First-principles data

Compound, Space group, Method, Formation energy per atom [eV atom⁻¹]
SnMgSc, "I4/mmm, No. 139", r2SCAN, -0.53